Computed values

compound, symmetry, case, method, remark, result
skutterudite rhodium triphosphide, -, "neutral P-on-Rh antisite defect (P(Rh)), 32-atom simulation cell", r2SCAN, -, average outward breathing displacement of the defect's nearest neighbours 0.086 Å; maximum atomic displacement in the host lattice 0.112 Å
Pt4Pd3, "Immm, orthorhombic", "neutral Pd-site vacancy (V(Pd)) (next to 6 Pd and 6 Pt), 35-atom simulation cell", r2SCAN, -, average outward breathing displacement of the defect's nearest neighbours -0.052 Å; maximum atomic displacement in the host lattice 0.099 Å
Ca2AgZn2P3, "P6_3/mmc, hexagonal", "neutral P-on-Ag antisite defect (P(Ag)), 48-atom simulation cell", r2SCAN, -, average outward breathing displacement of the defect's nearest neighbours 0.027 Å; maximum atomic displacement in the host lattice 0.131 Å
Pd12Sn3Bi, "P4/mmm, tetragonal", "neutral Pd-on-Sn antisite defect (Pd(Sn)) (site 2 of 2), 32-atom simulation cell", r2SCAN, -, average outward breathing displacement of the defect's nearest neighbours -0.004 Å; maximum atomic displacement in the host lattice 0.090 Å
TiSn3S4Te4, "Cm, monoclinic", "neutral S-site vacancy (V(S)) (site 3 of 3), 24-atom simulation cell", r2SCAN, -, average outward breathing displacement of the defect's nearest neighbours 0.012 Å
Cd2HgZn3Se6, "Cm, monoclinic", "neutral Hg-on-Cd antisite defect (Hg(Cd)) (site 1 of 2), 36-atom simulation cell", HSE06, -, average outward breathing displacement of the defect's nearest neighbours 0.013 Å; maximum atomic displacement in the host lattice 0.019 Å
Zn12In, "C2/m, monoclinic", "neutral In-on-Zn antisite defect (In(Zn)) (site 3 of 3), 26-atom simulation cell", r2SCAN, -, average outward breathing displacement of the defect's nearest neighbours 0.070 Å; maximum atomic displacement in the host lattice 0.598 Å
Mn2CoPtNi8, "P2/m, monoclinic", "neutral Ni-on-Mn antisite defect (Ni(Mn)), 24-atom simulation cell", PBEsol, -, average outward breathing displacement of the defect's nearest neighbours -0.016 Å; maximum atomic displacement in the host lattice 0.035 Å
MgLa7, "Fm-3m, cubic", "neutral La-site vacancy (V(La)) (next to 12 La), 32-atom simulation cell", r2SCAN, -, average outward breathing displacement of the defect's nearest neighbours 0.100 Å; maximum atomic displacement in the host lattice 0.100 Å
LiMnAs, "P4/nmm, tetragonal", "neutral As-site vacancy (V(As)), 24-atom simulation cell", PBEsol, -, average outward breathing displacement of the defect's nearest neighbours -0.104 Å; maximum atomic displacement in the host lattice 0.186 Å
Ca5MnSe6, "C2/m, monoclinic", "neutral Ca-site vacancy (V(Ca)) (site 1 of 3), 36-atom simulation cell", r2SCAN, -, average outward breathing displacement of the defect's nearest neighbours 0.118 Å; maximum atomic displacement in the host lattice 0.309 Å
Cs2BiCl5, "I4mm, tetragonal", "neutral Bi-site vacancy (V(Bi)), 32-atom simulation cell", HSE06, -, average outward breathing displacement of the defect's nearest neighbours -0.564 Å; maximum atomic displacement in the host lattice 2.251 Å
TaNb2MoSe8, "Pmm2, orthorhombic", "neutral Se-site vacancy (V(Se)) (site 3 of 4), 24-atom simulation cell", r2SCAN+rVV10, -, average outward breathing displacement of the defect's nearest neighbours 0.171 Å; maximum atomic displacement in the host lattice 0.401 Å
Rb4KI5, "Immm, orthorhombic", "neutral I-site vacancy (V(I)) (site 3 of 3), 30-atom simulation cell", HSE06, -, average outward breathing displacement of the defect's nearest neighbours -0.027 Å; maximum atomic displacement in the host lattice 0.038 Å
Rh3CuAl4, "Pmmm, orthorhombic", "neutral Al-site vacancy (V(Al)) (next to 4 Cu and 4 Rh), 32-atom simulation cell", r2SCAN, -, average outward breathing displacement of the defect's nearest neighbours -0.074 Å; maximum atomic displacement in the host lattice 0.153 Å
CsRbTe, "P4/nmm, tetragonal", "neutral Rb-site vacancy (V(Rb)), 24-atom simulation cell", r2SCAN, -, average outward breathing displacement of the defect's nearest neighbours 0.138 Å; maximum atomic displacement in the host lattice 0.232 Å
Zr3AlCN, "P-3m1, trigonal", "neutral Zr-site vacancy (V(Zr)) (next to 3 C), 36-atom simulation cell", PBEsol, -, average outward breathing displacement of the defect's nearest neighbours 0.124 Å; maximum atomic displacement in the host lattice 0.134 Å
Hf4Nb2TiC7, Imm2, "neutral C vacancy (site 6 of 7), 28-atom cell", r2SCAN, -, average outward breathing displacement of the defect's nearest neighbours 0.105 Å; maximum atomic displacement in the host lattice 0.161 Å
Mg2MnIr5B2, "P4/mbm, tetragonal", "neutral Ir-on-Mn antisite defect (Ir(Mn)), 40-atom simulation cell", PBEsol, not the ground state, average outward breathing displacement of the defect's nearest neighbours 0.044 Å; maximum atomic displacement in the host lattice 0.050 Å
Sc5Sn3, "P6_3/mcm, hexagonal", "neutral Sn-site vacancy (V(Sn)), 32-atom simulation cell", r2SCAN, -, average outward breathing displacement of the defect's nearest neighbours -0.008 Å; maximum atomic displacement in the host lattice 0.108 Å
Ba2LaYSe4, "P2/m, monoclinic", "neutral Ba-site vacancy (V(Ba)) (site 2 of 2), 32-atom simulation cell", r2SCAN, -, average outward breathing displacement of the defect's nearest neighbours 0.003 Å; maximum atomic displacement in the host lattice 0.080 Å
SnGe4O9, "C2, monoclinic", "neutral Sn-on-Ge antisite defect (Sn(Ge)) (site 1 of 3), 28-atom simulation cell", r2SCAN, -, average outward breathing displacement of the defect's nearest neighbours 0.135 Å; maximum atomic displacement in the host lattice 0.147 Å
ScAuSi, P-6m2, "neutral Sc vacancy (site 2 of 2), 24-atom cell", r2SCAN, -, average outward breathing displacement of the defect's nearest neighbours -0.051 Å; maximum atomic displacement in the host lattice 0.117 Å
Sc2Cu2Si3, "P2_1/m, monoclinic", "neutral Si-site vacancy (V(Si)) (6-fold site), 28-atom simulation cell", r2SCAN, -, average outward breathing displacement of the defect's nearest neighbours -0.041 Å; maximum atomic displacement in the host lattice 0.064 Å